Simulation summary

With GGA-PBE, we obtain for a sheet of Bi2ScSbTe6 a mean nearest-neighbor separation of 2.977 angstrom, a vertical height h between the lowest and highest atoms of 7.441 angstrom, a lattice parameter a of 4.314 angstrom, a unit cell dimension b of 7.551 angstrom and an average of the 6 shortest interatomic distances from the Sc site of 2.985 angstrom. Calculations on cubic NbWCo4 (space group F-43m) (uniaxial strain ∥ [110]: -2.25%, transverse dimensions constant) with GGA-PBEsol yield a mean nearest-neighbor separation of 2.420 angstrom, a minimum distance from Co to its nearest neighbors of 2.268 angstrom and a maximum distance from Co to its first-shell neighbors of 2.332 angstrom. Calculations on orthorhombic ordered AlAs0.5Sb0.5 (space group Pmn21) (uniaxial strain ∥ [010]: -4.5%, transverse dimensions constant) with GGA-PBEsol yield a mean nearest-neighbor separation of 2.468 angstrom, a minimum distance from Sb to its nearest neighbors of 2.605 angstrom and a maximum distance from Sb to its first-shell neighbors of 2.612 angstrom. With rev-vdW-DF2, we obtain for orthorhombic WMo2VSe8 (space group Pmm2) (at the lattice parameters of WMo2VS8) a mean nearest-neighbor separation of 2.477 angstrom and an average of the 3 shortest interatomic distances from the Se site of 2.486 angstrom. Calculations on monoclinic ordered Ta1.5Nb0.5TiC3 (space group Pm) ((001) plane strained biaxially by +2.25%, remaining dimensions unchanged) with GGA-PBE yield a mean nearest-neighbor separation of 2.225 angstrom, a minimum distance from Nb to its nearest neighbors of 2.223 angstrom and a maximum distance from Nb to its first-shell neighbors of 2.310 angstrom. With GGA-PBE, we obtain for a sheet of HfTaSe4 (both in-plane lattice constants changed by +3%) a mean nearest-neighbor separation of 2.649 angstrom, a vertical height h between the lowest and highest atoms of 3.167 angstrom, a minimum distance from Hf to its nearest neighbors of 2.696 angstrom and a maximum distance from Hf to its first-shell neighbors of 2.705 angstrom. Calculations on rhombohedral In3Ga2Al2As7 (space group R3m) ((0001) plane strained biaxially by +1%, remaining dimensions unchanged) with GGA-PBEsol yield a mean nearest-neighbor separation of 2.510 angstrom, a minimum distance from Ga to its nearest neighbors of 2.457 angstrom and a maximum distance from Ga to its first-shell neighbors of 2.530 angstrom. Calculations on tetragonal Be12V (space group I4/mmm) ((001) plane strained biaxially by +1%, remaining dimensions unchanged) with GGA-PBEsol yield a mean nearest-neighbor separation of 2.163 angstrom, a minimum distance from V to its nearest neighbors of 2.543 angstrom and a maximum distance from V to its first-shell neighbors of 2.778 angstrom. With GGA-PBEsol, we obtain for Ga3AlP3As (space group R3m) (+3% biaxial strain in the (0001) plane, other dimensions held) a mean nearest-neighbor separation of 2.397 angstrom, a minimum distance from As to its nearest neighbors of 2.461 angstrom and a maximum distance from As to its first-shell neighbors of 2.475 angstrom. With GGA-PBEsol, we obtain for trigonal Zr2MoN3 (space group P-3m1) (uniaxial strain ∥ [0001]: -2.4%, transverse dimensions constant) a mean nearest-neighbor separation of 2.197 angstrom, a minimum distance from Zr to its nearest neighbors of 2.206 angstrom and a maximum distance from Zr to its first-shell neighbors of 2.256 angstrom. Calculations on Ti3Ta5C4 (space group P3m1) (-3% biaxial strain in the (0001) plane, other dimensions held) with r2SCAN meta-GGA yield a mean nearest-neighbor separation of 2.255 angstrom, a minimum distance from Ta to its nearest neighbors of 2.127 angstrom and a maximum distance from Ta to its first-shell neighbors of 2.984 angstrom. Calculations on orthorhombic ordered Hf0.4Zr0.2Ti0.4N (space group Imm2) ((001) plane strained biaxially by +3%, remaining dimensions unchanged) with GGA-PBEsol yield a mean nearest-neighbor separation of 2.207 angstrom, a minimum distance from Hf to its nearest neighbors of 2.208 angstrom and a maximum distance from Hf to its first-shell neighbors of 2.275 angstrom. With GGA-PBE, we obtain for tetragonal LiBGeO4 (space group I-4) (sheared by +4.5% between the [110] and [001] axes) a mean nearest-neighbor separation of 1.597 angstrom, a minimum distance from B to its nearest neighbors of 1.474 angstrom and a maximum distance from B to its first-shell neighbors of 1.496 angstrom. Calculations on a sheet of NbO2 with GGA-PBE yield a mean nearest-neighbor separation of 2.082 angstrom, a vertical height h between the lowest and highest atoms of 2.355 angstrom, a lattice parameter a of 2.975 angstrom and an average of the 3 shortest interatomic distances from the O site of 2.082 angstrom. Calculations on a sheet of VMoSe2Te2 (at the lattice parameters of WMoSe2Te2) with GGA-PBE yield a mean nearest-neighbor separation of 2.578 angstrom, a vertical height h between the lowest and highest atoms of 3.747 angstrom and an average of the 6 shortest interatomic distances from the V site of 2.608 angstrom. With r²SCAN+D3(BJ), we obtain for AuGaSSe (space group Cm) (+1% biaxial strain in the (001) plane, other dimensions held) a mean nearest-neighbor separation of 2.394 angstrom, a minimum distance from Ga to its nearest neighbors of 2.339 angstrom and a maximum distance from Ga to its first-shell neighbors of 2.549 angstrom.